CuPt7Ca2P3 in I-4m2, No. 119, neutral point defect Vac_Ca, 26-atom cell, from the pure elements
functional: PET-OMAD-S (machine-learned potential)
formation energy E_f: 3.74 eV

ZnHgCd4Te6 in R3, No. 146, neutral point defect Te_Cd (site 1 of 2), 24-atom cell, from the pure elements
functional: DFT (PBEsol)
formation energy E_f: 2.08 eV

VTi6ZrN4 in Amm2, No. 38, neutral point defect Va_Ti (site 2 of 3), 24-atom cell, from the pure elements
functional: MS2
remark: doubtful: it includes the strain energy of another functional's geometry
formation energy E_f: 3.83 eV

MgCdZn4Te6 in Pmm2, neutral Te interstitial, 24-atom cell, from the pure elements
functional: PET-OMat-S (machine-learned potential)
formation energy E_f: 1.90 eV